First-principles data

With r2SCAN+D3(BJ), we obtain for CdSn3Zn2O6 in Pm (remark: doubtful: a label or description may not fit the structure that was computed) a cell parameter a of 6.475 Å, a b lattice parameter of 3.357 Å and a unit cell dimension c of 9.412 Å.
Calculations on PbAgSeF in P4/nmm with r2SCAN meta-GGA yield a cell volume per atom of 20.3 Å3/atom.
Calculations on the point defect Sb_Bi (site 2 of 4) in Bi₈K₂Se₁₃ in P-1 (substitution level 1/16) with HSE06 hybrid DFT yield a theoretical largest energy gap near the Fermi level of 1.255 eV and a theoretical HOMO-LUMO energy gap ΔE_HL of 1.255 eV. When undoped Bi8K2Se13 (β, P21/m) is measured, the optical gap is 0.54 eV (approximate value, optical).
With r2SCAN meta-GGA, we obtain for WTiO₅ in Cm a cell volume per atom of 13.2 Å3/atom.